Computed values

1. TlInBiH (P3m1): DFT-r2SCAN (remark: doubtful: it includes the strain energy of another functional's geometry) formation energy 0.07 eV per atom
2. CoIn3Ni4 (#123): DFT-r2SCAN formation energy -0.05 eV per atom
3. CuCo2IO6 (#146): DFT-r2SCAN formation energy -0.69 eV per atom
4. Al4BN4As (#160): vdW-DF3-opt2 (remark: doubtful: it includes the strain energy of another functional's geometry) formation energy -0.92 eV per atom
5. InPtSi (Pnma): MACE-MPA-0 (machine-learned potential) formation energy -0.30 eV per atom
6. Co2Pd3Mn4 (#12): PET-OMat-S (machine-learned potential) formation energy 0.03 eV per atom
7. LaNbB4 (#191): PET-OMat-S (machine-learned potential) formation energy -0.56 eV per atom
8. Co2B (#140), spins ferromagnetic: DFT (LDA) (remark: doubtful: it includes the strain energy of another functional's geometry) formation energy -0.38 eV per atom